Computed values

According to PBEsol, Cd-alloyed BaZrO3 perovskite with 1 Cd on the Ba sublattice per 8 formula units (stress-relaxed, space-group Pm, pseudocubic cell edges a ≤ b ≤ c) (remark: not checked against measurements) has a lattice constant a of 4.155 Å, a lattice constant b of 4.166 Å, a lattice parameter c of 4.169 Å, a formula-unit volume of 72.17 Å^3, an average bond angle at the anions bridging octahedra of 165.4 deg and a greatest deviation of any interaxial angle from 90° of 0.3 deg.